Formula, Symmetry, System, Functional, Remark, Result
C14 Laves phase Co2Nb, -, "tantalum replacing niobium, 1 in 12", LDA, -, N(E) within ~0.4 eV of E_F 1.629 states/eV per atom; spin polarisation near the Fermi level -5.82 %; total spin moment per cell 9.104 μB; maximum spin magnetic moment on a single atom 0.565 μB
hexagonal ordered Sc1.5In0.5N, P63/mmc, "arsenic replacing nitrogen, 1 in 12", HISS, doubtful, N(E) within ~0.4 eV of E_F 0.258 states/eV per atom
cubic ordered Zr3In0.5Al0.5, Pm-3, "gallium replacing aluminum, 1 in 4", HSE06, -, N(E) within ~0.4 eV of E_F 0.890 states/eV per atom
MgAg2Zn6, C2/m, -, MS-PBEl, -, N(E) within ~0.4 eV of E_F 0.258 states/eV per atom
trigonal Al2C4Ta5Ti, P3m1, "silicon replacing aluminum (next to 6 Al and 6 Ta), 1 in 8", PBEsol, -, N(E) within ~0.4 eV of E_F 0.286 states/eV per atom
cubic GaNiSn, F-43m, "indium replacing gallium, 1 in 8", r2SCAN+rVV10, -, N(E) within ~0.4 eV of E_F 0.327 states/eV per atom
trigonal Ca2InPd4Sn, P-3m1, -, PBEsol, -, N(E) within ~0.4 eV of E_F 0.467 states/eV per atom
Ca3Zn2Cd2, Immm, -, LDA (VWN), -, N(E) within ~0.4 eV of E_F 0.679 states/eV per atom